Simulation summary

Calculations on PbSiN2 (space group P3m1) with PBE+D3(BJ) (remark: doubtful) yield an average electron effective mass of 0.59 m0.

With GFN1-xTB (tight binding), we obtain for GeSi4C7 (space group P-6) (+1.5% shear strain between [11-20] and [1-100]) (remark: doubtful) a directional harmonic mean hole mass ⟨1/mh*⟩⁻¹ of 0.628 m0.

Calculations on Sc2InAlN4 (scandium indium aluminum nitride) (space group No. 10) (+2.25% [001] uniaxial strain) with LDA yield an average electron effective mass of 0.51 m0.

Calculations on cubic SrSnO3 with TPSS yield a computed band gap of 1.67 eV. In the lab, SrSnO3 (Pnma) shows an optical gap of 3.88 eV (298 K, direct allowed transition, undoped, UV-visible absorption).

With GW (G0W0 from PBE), we obtain for rutile TiO2 (space group P42/mnm) (+1.5% shear strain between [001] and [100]) a computed min. direct gap of 3.199 eV. In the lab, unstrained TiO2 (rutile, P42/mnm) shows a smallest direct gap of 3.2 eV.

With PET-MAD-S 1.6 (machine-learned potential), we obtain for Mo2N (space group P63/mmc) a formation energy of -0.42 eV/atom. Experiment gives Mo2N (phase not stated) a formation enthalpy of -19.5 kcal/mol (298 K).

Calculations on the Zr-Fe-Ga compound Zr2Fe3Ga (space group No. 194) with PET-OMat-S (machine-learned potential) yield a formation energy of -0.38 eV/atom.

With SevenNet-l3i5 (machine-learned potential), we obtain for InAl2N3 (space group Cm) (+2% biaxial strain in the (010) plane) a V/N of 12.6 Å³/atom.